DFT results

Formula	Symmetry	Functional	Electron effective mass [mₑ]
Ba(PF6)F	P-1	DFT-r2SCAN	0.63
C17H13BrO2Se	P-1	r2SCAN+rVV10	2.20
Pr3MoO7	P212121	r2SCAN+U	7.20
Zn3AsIBr2	Pm	r2SCAN+rVV10	0.25
Pb2TiVO6	I4mm	r2SCAN+U	5.10
FrNaF2	P4/nmm	DFT-r2SCAN	0.40
NaLiInF5	C2/c	DFT-r2SCAN	0.67
KNa5Br6	C2/m	r2SCAN+rVV10	0.34
SbTeAt	P3m1	r2SCAN+rVV10	0.39
Fr4MnSb2Cl12	R-3m	r2SCAN+U+rVV10	0.78
K2Ni(CO3)2·4H2O	P21/c	r2SCAN+U+rVV10	43.00
Ca6NbO8	Fm-3m	DFT-r2SCAN	1.20
Ca3C3Se	Cmmm	DFT-r2SCAN	0.45
Rb3La3ZrSe8	R-3m	r2SCAN+rVV10	0.82
C2H12CuN8O8	C2/c	r2SCAN+rVV10	8.10
Pr2H2I3Br	P3m1	r2SCAN+rVV10	1.10
FrAsTeO6	P312	DFT-r2SCAN	0.49
Nb2Te4O13	P-1	DFT-r2SCAN	3.00
InCr5Se8	C2/m	DFT-r2SCAN	1.20
C15H18F2O4	P21	r2SCAN+rVV10	20.00
CsSn2(AsO4)3	R-3c	DFT-r2SCAN	0.35
Cs2MnTiS4	Fddd	r2SCAN+rVV10	2.70
C21H16N2	P-1	r2SCAN+rVV10	2.50
Rb4NiF6	R-3c	r2SCAN+U	0.98
La3TiO4Cl5	Pnma	DFT-r2SCAN	2.90
Cs2Pm2HfTe6	C2/m	r2SCAN+rVV10	0.61
Nb3Ni5Sb5	C2	DFT-r2SCAN	1.00
PdPt3S4	P42/m	DFT-r2SCAN	0.71
RbCrSnO4	Pm	r2SCAN+U	0.49
tetragonal nickel(II) chromite	-	r2SCAN+U	2.90
NaRaH3	Pm-3m	DFT-r2SCAN	0.35
Li4AlSbO6	C2	DFT-r2SCAN	0.66